First-principles data

C3Si (space group Imm2), uniaxial strain ε = +3% along [100]; HSE06@PBE; calculated smallest direct gap 2.203 eV
wurtzite zinc oxide; DFT (LDA); bulk modulus 158 GPa [measured: bulk modulus 143 GPa (wurtzite)]